At the r2SCAN level, Mg₂AsN₃ (space group Cmc2₁) shows a crystallographic density Dx of 3.83 g/cm3, a decomposition energy ΔEd (compound minus competing phases) of -139 meV atom⁻¹ and a cohesive energy Ec of 4.10 eV/atom.
At the r2SCAN level, SrAu2Zn3 (space group P6/mmm) shows a crystallographic density Dx of 9.65 g/cm3, a decomposition energy ΔEd (compound minus competing phases) of 31 meV atom⁻¹, a cohesive energy Ec of 2.63 eV/atom and a density of states at the Fermi level of 0.41 per eV per atom.
At the r2SCAN level, Sc₂O (space group I4₁/amd) shows a crystallographic density Dx of 3.78 g/cm3, a decomposition energy ΔEd (compound minus competing phases) of 0 meV atom⁻¹, a cohesive energy Ec of 5.77 eV/atom and a density of states at the Fermi level of 0.50 per eV per atom.
At the r2SCAN level, ZnIn2GeN4 (space group I-42m) shows a crystallographic density Dx of 6.57 g/cm3, a decomposition energy ΔEd (compound minus competing phases) of 47 meV atom⁻¹ and a cohesive energy Ec of 3.83 eV/atom.
According to r2SCAN, Y₃Rh₂Cd₃ (space group P6̄2m) has a crystallographic density Dx of 7.49 g/cm3, a decomposition energy ΔEd (compound minus competing phases) of 1 meV atom⁻¹, a cohesive energy Ec of 3.91 eV/atom and a density of states at the Fermi level of 0.82 per eV per atom.
According to r2SCAN, Mo3Te4 (space group R-3) has a crystallographic density Dx of 7.17 g/cm3, a decomposition energy ΔEd (compound minus competing phases) of -42 meV atom⁻¹, a cohesive energy Ec of 4.01 eV/atom and a density of states at the Fermi level of 0.31 per eV per atom.
According to r²SCAN+rVV10, La₂ZnBi₄ (space group P4̄m2) has a crystallographic density Dx of 9.20 g/cm3, a decomposition energy ΔEd (compound minus competing phases) of -8 meV atom⁻¹, a cohesive energy Ec of 3.68 eV/atom and a density of states at the Fermi level of 0.32 per eV per atom.
According to r2SCAN, chalcopyrite CdSiAs2 (space group I-42d) has a crystallographic density Dx of 5.03 g/cm3, a decomposition energy ΔEd (compound minus competing phases) of -48 meV atom⁻¹ and a cohesive energy Ec of 3.07 eV/atom. In the lab, it shows a density of 5.12 g/cm³ (chalcopyrite, from lattice constants).
At the r2SCAN level, MoCoP₂ (space group P6₃/mmc) shows a crystallographic density Dx of 6.90 g/cm3, a decomposition energy ΔEd (compound minus competing phases) of -13 meV atom⁻¹, a cohesive energy Ec of 4.90 eV/atom and a density of states at the Fermi level of 0.45 per eV per atom.
At the r²SCAN+rVV10 level, SrAl₂S₄ (space group Cccm) shows a crystallographic density Dx of 2.75 g/cm3, a decomposition energy ΔEd (compound minus competing phases) of 10 meV atom⁻¹ and a cohesive energy Ec of 4.80 eV/atom.
According to r2SCAN, B27 TiSi has a crystallographic density Dx of 4.28 g/cm3, a decomposition energy ΔEd (compound minus competing phases) of -45 meV atom⁻¹, a cohesive energy Ec of 5.47 eV/atom and a density of states at the Fermi level of 0.24 per eV per atom. Experiment gives TiSi (Pnma) a density of 4.21 g/cm³ (X-ray).
According to r2SCAN, CaCu₆Ge₂ (space group P4/mmm) has a crystallographic density Dx of 7.10 g/cm3, a decomposition energy ΔEd (compound minus competing phases) of 48 meV atom⁻¹, a cohesive energy Ec of 3.87 eV/atom and a density of states at the Fermi level of 0.28 per eV per atom.